Within DFT (LDA), tetragonal Hf2PbBaO6 in P4/mmm is found to have a lattice parameter along the a axis of 4.102 Å, a unit cell dimension c of 8.199 Å, a volumetric mass density of 9.599 g/cm3 and an average nearest-neighbor distance ⟨d_NN⟩ of 2.215 Å.

Within DFT-PBE, tetragonal TaHfC2 in P4/mmm (remark: without LO-TO splitting) is found to have a highest Γ-point phonon frequency of 630 1/cm.

BaSrF4 in P4/mmm (+2% biaxial strain in the (100) plane) was studied in GW (G0W0 from PBE), where its calculated minimum direct energy gap equals 9.510 eV.

An isolated sheet of NbWS3Se (in-plane uniaxial ε = -0.75%, ⊥ shortest lattice translation) was studied in PET-OMat-S (machine-learned potential), where its strain energy E_s equals 0.541 meV atom⁻¹ and its in-plane uniaxial stress (+ tensile, − compressive) equals -0.719 N/m.

orthorhombic CrYKO4 in Pbcm was studied in PBE+U, where its lattice parameter along the a axis equals 12.59 Å, its b-axis lattice constant equals 5.518 Å and its unit cell dimension c equals 5.412 Å.

Within DFT-PBE, orthorhombic Mo3WN2 in Imm2 is found to have a volume of 12.3 Å³ per atom.

alpha-HGaO2 in Pnma (+1.5% uniaxial strain along [010]) was studied in DFT (r2SCAN), where its m_e* equals 0.30 mₑ.

Pt3PdGeSi3 in Pm (-1% uniaxial strain along [010]) was studied in DFT-PBEsol, where its volume equals 15.1 Å³ per atom.